DFT results

Q: What does LDA on r2SCAN+rVV10 geometries give for (001)-oriented polar orthorhombic Hf0.5Zr0.5O2 (space group Pca2_1) between short-circuited titanium-terminated TiN(111) electrodes (8 cation planes thick, ordered alloy, at -2% biaxial strain, rock-salt TiN strained to fit the film, abrupt single-domain model, polarization counted from cubic fluorite) (remark: the same calculation in HSE06 missed its lab check)?
A: The φBn at the interface where P points from the electrode into the film is 0.82 eV, the electron barrier height for polarization directed toward the interface is 0.50 eV, the p-type SBH (polarization away from the interface) is 3.17 eV and the Schottky barrier for holes ΦBp (P toward the contact) is 3.49 eV.

Q: What does HSE06 hybrid DFT give for an Al-for-Ga substitution complexed with a vacant Ga site (Al_Ga–Va_Ga) in InGaZnO4 [P2/m] (Ga and Zn ordered in rows, charge -2, spin 1/2, about Cs symmetry, nucleus: Zn with 5 O at 1.99 to 2.08 Å, 2.08 Å from the atom with the most spin, mean of 2 alike) (remark: the isotropic part lacks core polarization)?
A: The isotropic part of the zinc-67 hyperfine coupling is -9.68 MHz and the axial hyperfine parameter b(⁶⁷Zn) (where A∥ = a + 2b) is -0.46 MHz.

Q: What does ωB97X-D3(BJ) give for gaseous AuBr⁺ (doublet, cation of: gold monobromide)?
A: The vibrational zero-point energy is 0.013 eV and the harmonic vibrational wavenumber is 215 cm⁻¹.

Q: What does LAK on r2SCAN geometries give for an O vacancy (charge +1; the missing O was bonded to 3 Zn; nearest metals Zn at 1.9 Å, Zn at 1.9 Å, Zn at 2.5 Å, Zn at 3.0 Å and Zn at 3.0 Å) in In-Ga-Zn oxide (amorphous, 1:1:4 metal atomic ratio) (remark: not checked against measurements; a learned potential made the glass; it may ionize in a larger cell; this form is never the stable one in HSE06)?
A: The rms width of the whole ESR spectrum from In, Ga and H hyperfine coupling is 24.9 mT, the root-mean-square width of the entire electron spin resonance spectrum arising from indium, gallium and hydrogen hyperfine interactions (neglecting the nucleus that broadens it most) is 14.2 mT and the fractional spin participation ratio in a supercell of approximately 160 atoms is 0.081.

Q: What does scalar-relativistic PBE0 give for an isolated Sc⁰–Cu⁰ atom pair (energy: CM frame, scattering: classical, potential: repulsive part, state: lowest found) (remark: not checked against measurements)?
A: The diffusion cross section at 100 eV is 3.19 Å², the diffusion cross section at 300 eV is 1.91 Å², the diffusion cross section at 1000 eV is 1.02 Å² and the diffusion cross section at 3000 eV is 0.519 Å².

Q: What does r2SCAN+rVV10 give for the reaction Si-Si + H2O → Si-OH + H-Si of one molecule with one Si-Si bond in amorphous Si44O66 (SiOₓ, x = 1.5) (at one 2.42 Å bond picked for a low transition state and for a low product, with the attacked Si bonded to 2 O and 2 Si, and the leaving Si to 2 O and 2 Si at angles of 102°, 111° and 117° to the bond, in the product) (remark: the glass is a bond-switching model)?
A: The Bader charge on Si at the site of attack is 2.44 e, the q_Bader(leaving Si) is 2.34 e, the partial charge (Bader) on the molecule's O is -1.50 e and the q_Bader(transferred H) is -0.67 e.

Q: What does DFT (PBEsol) give for 2-atom Pt nanocluster on adsorbate-free beta-Mo2N(001) (lowest in energy among the heaped or upright isomers)?
A: The d_min(Pt-Pt) in the cluster is 2.33 Å, the nearest-neighbour distance to surface Mo is 2.64 Å, the overall charge state of the cluster from Bader charge analysis is -0.95 e, the net spin magnetisation of the cluster by Hirshfeld partitioning is 0.0 Bohr magnetons and the cluster–support adhesion energy, E_adh (gas-phase cluster fixed in the adsorbed geometry as reference, positive for binding) is 5.93 eV.

Q: What does rev-vdW-DF2//r2SCAN+rVV10 give for the reaction N-H* + WCl5 → N-WCl4* + HCl at a full inhibitor layer of acetic acid (bound by AcOH + NH2* → C2H3O2* + NH3; 4.3 per nm²), less one molecule per cell, on amorphous Si3N4 with 4.3 NH2 and 4.3 NH per nm² (1.16 nm² cell) (remark: not checked against measurements; its edge-sharing tetrahedra may be unusually reactive; one patch of a glass that a learned potential made; the slab has a lower form)?
A: The ΔE_rxn (separated reactants → separated products) is -0.35 eV.

Q: What does DFT (PBEsol) give for site-exchange disorder in TiSi2 [Fddd] (long-range order parameter S = 0.51, with 1 fully ordered and 0 fully disordered) (remark: the lattice partly rebuilt itself on relaxing; a cell changed shape, which a film might not allow; not fully relaxed)?
A: The electronic density of states at the Fermi energy, N(EF) is 0.52 states/(eV atom) and the ΔE per atom with respect to the ideal crystal is 0.314 eV per atom.

Task: estimate the r2SCAN meta-GGA result for a Zn atom (neighbours O at 1.91, 1.91 and 1.95 Å; H at 1.83 Å; nearest metal In at 3.00 Å; 1.83 Å from the defect) at an O vacancy holding one H (charge +1; as H on metal; the missing O was bonded to 2 In and 2 Zn; nearest metals Zn at 1.9 Å, In at 2.1 Å, In at 2.3 Å, Zn at 2.9 Å and Zn at 3.5 Å) in amorphous InZnO_x (In/Zn = 1/2) (remark: such values missed their lab check; a learned potential made the glass).
Answer: ⁶⁷Zn NMR quadrupolar coupling parameter C_Q 27.6 MHz and quadrupolar asymmetry parameter ηQ 0.53

Q: What does r2SCAN+rVV10 give for a surface W atom (bonded to H and 10 W, and to C and Hf of the adsorbate; 0.1 Å above the adsorbate-free surface's top heavy atom; one of 3 alike) beside reacted HfCp2Me2 (split into C10H10Hf (on W) and 2 × CH3 (on W)) on clean W(110) (θ = 0.88 nm⁻²) (remark: other products may be lower)?
A: The tungsten–hydrogen bond length is 2.08 Å, the shortest W–W bond length is 2.71 Å, the length of the longest tungsten–tungsten bond is 3.28 Å, the surface–adsorbate W–C bond length is 2.46 Å and the surface–adsorbate W–Hf bond length is 2.88 Å.

Q: What does ωB97M-V without VV10//ωB97X-D3(BJ) give for gaseous MoCp2H2 (name: bis(cyclopentadienyl)dihydridomolybdenum) (remark: not checked against measurements)?
A: The static isotropic electronic polarizability α_iso is 20.5 Å3.

Q: What does ωB97X-D3(BJ) give for the gas-phase silylation Ru(dmpd)2 + SiH4 → Ru(SiH3)(dmpd) + Hdmpd (Hdmpd: 2,4-dimethyl-1,3-pentadiene, dmpd: 2,4-dimethylpentadienyl)?
A: The molar activation entropy from infinitely separated reactants along the singlet reaction path at 1 bar and 298 K is -151.3 J/(mol K) and the ZPE contribution to ΔH‡ relative to the separated reactants on the singlet surface is 5.2 kJ/mol.

Q: What does r2SCAN+rVV10//rev-vdW-DF2 give for H-H bond scission in adsorbed H2 to give 2 H* on Ir(111) precovered by 9.7 O nm⁻² (simulation cell of 1.03 nm² in the surface plane) (remark: not checked against measurements; the layer rearranges into a higher form than its reference, and a lower one may exist; the search may have missed a lower arrangement of the layer)?
A: The reaction energy for separately adsorbed reactants and products is -0.29 eV.

Task: estimate the r2SCAN-D4//ωB97X-D3(BJ) result for gaseous La(vinyl)Cl2 (name: dichloro(vinyl)lanthanum) (remark: not checked against measurements).
Answer: vertical ionization energy 9.10 eV, adiabatic ionization energy (rearranged cation) 8.04 eV, vertical electron affinity 0.99 eV, adiabatic electron affinity EA_ad 1.13 eV and vertical detachment energy of the anion 1.27 eV

Task: estimate the transition-state theory on r2SCAN+rVV10 result for the reaction O-H* + SiMe3(OMe) → O-SiMe3* + MeOH (SiMe3(OMe) = methoxytrimethylsilane) on amorphous SiO2 with 4.1 OH per nm² (1.45 nm² cell, gas at 10 Pa) (remark: this method missed its lab check on sticking probabilities; one patch of a glass that a learned potential made; the slab has a lower form).
Answer: Arrhenius activation energy of the reaction from the adsorbed state at 250 °C 1.48 eV, log10 of the prefactor of the reaction from the adsorbed state in s⁻¹ at 250 °C 11.5, log k (base 10, k in s⁻¹) for the surface reaction from the adsorbed state at 250 °C -2.7, log10 kr (reverse reaction, kr in s⁻¹) at 250 °C -1.4 and log10 γ (γ = reaction probability per collision) at 250 °C -11.9

Q: What does r2SCAN meta-GGA give for a P-for-S substitution complexed with an interstitial H atom (P_S–H_i) in molybdenite (MoS2) [P6_3/mmc] (2H polytype, at the measured lattice, charge 0, C3v symmetry, local vibrational mode: the highest of 2, mainly a stretch of P-H)?
A: The Δω_harm (H→D at the defect) is -699.2 cm⁻¹ and the harmonic H/D frequency ratio with the defect's H replaced by D is 1.392.

Q: What does TASK give for near-interfacial V_O defect with one H atom added, a-Al2O3 on a-InGaZn4O7 (at a depth of 2.2 Å in amorphous InGaZn4O7 from interface 1) (remark: one site in one model; a metastable level in HSE06; the passivant doesn't stay bonded at the defect; includes a wider rearrangement of the stack; its depth differs with its charge; the same calculation in HSE06 missed its lab check)?
A: The Fermi level above the amorphous InGaZn4O7 VBM at which charge states +3 and +2 have equal formation energy is 1.14 eV.

Q: What does r2SCAN meta-GGA give for an interstitial Zn atom (Zn_i) in B3 AlP (remark: this charge state isn't settled)?
A: The Zn–P nearest-neighbour bond length for charge +1 is 2.41 Å and the Zn–Al nearest-neighbour bond length for charge 0 is 2.48 Å.

Q: What does HSE06 hybrid DFT give for a Mn-for-Ti substitution (Mn_Ti) in anatase TiO2 (energetically preferred configuration in each charge state) (remark: an unsure charge correction; the supercell may bias an open shell's anisotropy; a doubtful electronic state; not checked against measurements)?
A: The (0/-1) charge transition level above the VBM at +1.5% hydrostatic volume change is 2.275 eV, the defect level E(0/-1) − Ev, (001) biaxial strain of +2% is 2.087 eV and the CTL (0/-1) referenced to the valence band edge at +1% strain, uniaxial loading along [100] is 2.301 eV.

Q: What does DFT (PBEsol) give for the band of the rock of CH3 bonded to Si (mixed with the antisymmetric Si-C stretch of CH3 bonded to Si; the lower in wavenumber of 2 such; one mode per cell) at the reacting site after the step O-H* + SiMe2(NMe2)2 → O-SiMe2(NMe2)* + HNMe2 on hydroxylated α-Al2O3(0001) surface with 15.3 bridging OH groups per nm² (lateral cell size 1.4 nm²) (remark: not checked against measurements; the product may have lower forms; rough, from few k-points)?
A: The in-plane infrared intensity Ix + Iy per cell is 8.4 km/mol.

Task: estimate the optB88-vdW//r2SCAN+rVV10 result for the reaction [I]* + Ru(EtCp)2 → EtCp* + [I]Ru(EtCp) (Ru(EtCp)2 = bis(ethylcyclopentadienyl)ruthenium) at a full inhibitor layer of iodoethane (bound by EtI → C2H5* + I*; 2.7 per nm²) on clean Cu(111) (lateral cell area: 1.48 nm²) (remark: not checked against measurements).
Answer: ΔE_rxn (separated reactants → separated products) 2.96 eV

Q: What does ωB97M-V/SMD//B3LYP-D4 with 12 explicit outer waters and a learned potential's vibrations give for the conversion of singlet octahedral [SnCl2(OH)3(H2O)]⁻ to singlet trigonal bipyramidal [SnCl2(OH)3]⁻ in aqueous solution (any H2O consumed or released counted as liquid water) (remark: not checked against measurements; unsure by about 10 kJ/mol)?
A: The ΔG°(25 °C) is 29.0 kJ/mol.

Task: estimate the PBEsol on HSE06 geometries result for the model's 25 Al atoms bonded to four O in the amorphous Al2O3 in a stack of Al2O3-covered Ge(001) (remark: atoms' shifts narrowly missed their lab check; one small model of the interface; the frozen core made Al's shifts 12% off in test molecules).
Answer: mean initial-state Al 2p core-level shift (CLS), referenced to the average BE inside the a-Al2O3 -0.08 eV, lowest initial-state shift ΔEB of the Al 2p level relative to its mean in the interior of the amorphous Al2O3 -0.83 eV and max. initial-state Al 2p BE shift (vs. mean BE inside the a-Al2O3) 0.79 eV